Simulation summary

Within r2SCAN+SOC, the Mg-Pt-Sn compound MgPt6Sn [P4/mmm] is found to have a density of states within about 0.4 eV of the Fermi level of 0.602 states/eV per atom.
Within r²SCAN, the Nb-Fe-Al compound NbFe8Al3 [P3m1] is found to have a density of states within about 0.4 eV of the Fermi level of 0.636 states/eV per atom, a spin polarisation near the Fermi level of -12.61 % and a largest spin moment on one atom of 2.465 μB.
Within DFT-LDA, the Y-Ru-Sn compound YRu4Sn6 [I-42m] is found to have a density of states within about 0.4 eV of the Fermi level of 0.588 states/eV per atom.
Within GGA-PBEsol, Ta11TiAl3C9 [Cm] (close pair) is found to have a density of states within about 0.4 eV of the Fermi level of 0.274 states/eV per atom.
A Zr_Hf center in hafnium germanide Hf2Ge [I4/mcm] (1 out of 16) was studied in vdW-DF2, where its density of states within about 0.4 eV of the Fermi level equals 0.457 states/eV per atom.
Within r²SCAN, a neutral Fe_Pt center (next to 5 Ni and 8 Pt) in Fe-Pt-Ni compound FePtNi [P4mm] (calculated in a cell of 24 atoms) is found to have a density of states within about 0.4 eV of the Fermi level of 0.811 states/eV per atom, a spin polarisation near the Fermi level of -63.05 %, a net spin moment of the cell of 35.31 μB and a largest spin moment on one atom of 3.405 μB.
the Mg-Ag-Ga compound Mg2AgGa8 [P4/mmm] was studied in r²SCAN, where its density of states within about 0.4 eV of the Fermi level equals 0.338 states/eV per atom.
the Ba-Al compound BaAl4 [I4/mmm] (-1.5% biaxial strain in the (001) plane) was studied in GGA-PBEsol, where its density of states within about 0.4 eV of the Fermi level equals 0.306 states/eV per atom.
A neutral Ta_Nb center in tantalum niobium tungsten sulfide TaNb2WS8 [Imm2] (calculated in a cell of 24 atoms) was studied in TASK (remark: doubtful: the cells may differ in a second way, such as a distortion that only some of them made, so their differences needn't come from the stated change), where its density of states within about 0.4 eV of the Fermi level equals 0.445 states/eV per atom.
A neutral H interstitial in SrSi2 [R-3m] (24-atom cell) was studied in r²SCAN, where its density of states within about 0.4 eV of the Fermi level equals 0.204 states/eV per atom.
the Mn-Pt-Ni compound MnPtNi4 [P2/m] was studied in r²SCAN, where its density of states within about 0.4 eV of the Fermi level equals 0.784 states/eV per atom, its spin polarisation near the Fermi level equals -52.14 %, its shear modulus (Hill average) equals 96.59 GPa, its Young's modulus (Hill average) equals 249.1 GPa, its largest spin moment on one atom equals 3.813 μB and its Poisson's ratio (Hill average) equals 0.290.
Within GGA-PBEsol, FeB-type CuY [Pnma] is found to have a density of states within about 0.4 eV of the Fermi level of 0.785 states/eV per atom.
Within MS-B86bl, the Y-Pd-Au-Ga compound Y2PdAu3Ga4 [P-4m2] is found to have a density of states within about 0.4 eV of the Fermi level of 0.450 states/eV per atom.
Within optB86b-vdW, the Sc-Co-Al compound Sc2CoAl8 [P4/mmm] is found to have a density of states within about 0.4 eV of the Fermi level of 0.331 states/eV per atom.
Within r²SCAN, Au substituting for Co in L10 CoPt [P4/mmm] (1 in 16) (remark: doubtful: the cells may be in different spin or electronic states, so their differences needn't come from the stated change) is found to have a density of states within about 0.4 eV of the Fermi level of 0.731 states/eV per atom and a spin polarisation near the Fermi level of -58.22 %.
Within r2SCAN+D3(BJ), Bi substituting for Hf in HfTaSe2Te2 [P2/m] (1 in 4) is found to have a density of states within about 0.4 eV of the Fermi level of 0.383 states/eV per atom.
Within AM05, the strontium cobalt carbide SrCo2C2 [I4/mmm] is found to have a density of states within about 0.4 eV of the Fermi level of 0.308 states/eV per atom.
A neutral V_N center (next to 1 Cr, 4 Mo and 1 Nb) in niobium molybdenum chromium nitride NbMoCr2N2 [P4mm] (calculated in a cell of 24 atoms) was studied in r²SCAN, where its density of states within about 0.4 eV of the Fermi level equals 0.449 states/eV per atom.
A neutral Tl_i center in Cl6NaSbTl [P312] (calculated in a cell of 27 atoms) was studied in r2SCAN-L, where its density of states within about 0.4 eV of the Fermi level equals 0.007 states/eV per atom.
the Sc-Ag-Zn compound Sc3AgZn8 [P3m1] was studied in HSE03, where its density of states within about 0.4 eV of the Fermi level equals 0.465 states/eV per atom.
A Li_Ta center in tantalum silicide Ta2Si [I4/mcm] (1 out of 16) was studied in GGA-PBEsol, where its density of states within about 0.4 eV of the Fermi level equals 0.558 states/eV per atom.
ScTi15In4C8P4 [P3m1] was studied in HSE, where its density of states within about 0.4 eV of the Fermi level equals 0.370 states/eV per atom.
Within vdW-DF3-opt2, a neutral La_i center in lanthanum zirconium germanide LaZrGe [P4/nmm] (calculated in a cell of 24 atoms) is found to have a density of states within about 0.4 eV of the Fermi level of 0.963 states/eV per atom.
A neutral Al_i center in V-Ir-Al compound V3Ir4Al8 [Pm-3m] (calculated in a cell of 30 atoms) was studied in MS-PBEl, where its density of states within about 0.4 eV of the Fermi level equals 0.381 states/eV per atom, its spin polarisation near the Fermi level equals 33.39 %, its net spin moment of the cell equals 16.43 μB and its largest spin moment on one atom equals 2.244 μB.